When Sc2HfGa in P4/mmm is calculated with SG4 (remark: without LO-TO splitting), the highest Γ-point phonon frequency is 209 cm-1.